An ordered monolayer of the thiol C11H24OS (R-SH → RS* + ½ H2, R = 11-hydroxyundecyl) on pristine (100) facet of Cu (3.94 molecules per nm², 1 per cell) was studied in rev-vdW-DF2 (remark: not checked against measurements), where its work function of the uncoated surface equals 4.84 eV.